Computed values

Task: estimate the LDA result for the (11-20) facet of Sc2SiS (R-3m) (slab thickness = 9.2 Å).
Answer: near-Fermi-level density of states (DOS, window half-width ≈ 0.2 eV) 0.656 states/eV per atom

Q: What does r²SCAN+SOC give for PdCu (R-3m)?
A: The near-Fermi-level density of states (DOS, window half-width ≈ 0.2 eV) is 0.442 states/eV per atom and the Fermi-surface average of v_F is 6.467 10⁵ m/s.

Q: What does r2SCAN give for the (010) surface of Pb6S2SeTe3 (C2/m) (13.2 Å film)?
A: The calculated bandgap energy is 1.28 eV.

Q: What does LDA give for Mg3Ga (Pm-3m)?
A: The near-Fermi-level density of states (DOS, window half-width ≈ 0.2 eV) is 0.374 states/eV per atom and the Fermi-surface average of v_F is 10.84 10⁵ m/s.

Q: What does r²SCAN+D3(BJ)-ATM give for RuRh5Al6 (Immm)?
A: The near-Fermi-level density of states (DOS, window half-width ≈ 0.4 eV) is 0.167 states/eV per atom.

Q: What does r²SCAN+SOC give for the (110) facet of Y3CTe (Cmcm) (slab thickness = 14.6 Å)?
A: The near-Fermi-level density of states (DOS, window half-width ≈ 0.2 eV) is 0.718 states/eV per atom.

Task: estimate the HSE06 result for a neutral vacancy on the lead sublattice (V_Pb) in Sc2PbZrO6 (Pmn2_1) (40-atom cell, μ_i = μ_i(pure element)).
Answer: defect formation enthalpy ΔH_f 3.19 eV

Task: estimate the LDA result for the (111) facet of Ir3Rh (Pm-3m) (slab thickness = 13.2 Å).
Answer: WF 5.68 eV

Task: estimate the HSE06 result for YAl5N6 (P2/m).
Answer: calculated bandgap energy 3.13 eV

Task: estimate the r²SCAN+SOC result for the (11-20) surface of ZrPtGe (P63mc) (8.6 Å film).
Answer: calculated bandgap energy 0.00 eV

Task: estimate the SCAN result for the (10-11) facet of MgGeO3 ilmenite (slab thickness = 12.3 Å).
Answer: E_vac − E_CBM 3.12 eV

Task: estimate the HSE06 result for the (11-20) surface of WAlN2 (P3m1) (6.0 Å film).
Answer: calculated min. direct gap 0.562 eV